formula; symmetry; case; method; average volume per atom [A^3/atom]
TiTaCN; P4/mmm, #123; -; LAK; 11
In3P2As; I-4m2; -; GFN1-xTB (tight binding); 27
ordered Sn0.5Ge0.5Te; Pmn2_1, #31; -; rVV10; 32
IrMoO5; Amm2, #38; (001) biaxial strain, ε = -2.4%; DFT-PBE; 13
AlB3P4; Amm2, #38; -; DFT (LDA); 17
TaWCu6; P-6m2, #187; -; PET-OMat-S (machine-learned potential); 13
Cr3GaB4; Pmmm, #47; (001) biaxial strain, ε = +2.4%; DFT-PBEsol; 9
Ta2NbN3; P-3m1, #164; -; PET-OMat-S (machine-learned potential); 11
Au3CuSn4; P2/m, #10; [001] axis strained uniaxially by -3%; PET-OMat-S (machine-learned potential); 23
SnGe4SSe4; C2/m, #12; (001) biaxial strain, ε = +0.5%; DFT-PBEsol; 22
Ni2GaAs; Pmn2_1, #31; [010] axis strained uniaxially by -1%; PET-OMAD-S (machine-learned potential); 13
CoCuAl4; P4/mmm, #123; at p = 2.5 GPa; DFT-PBEsol; 15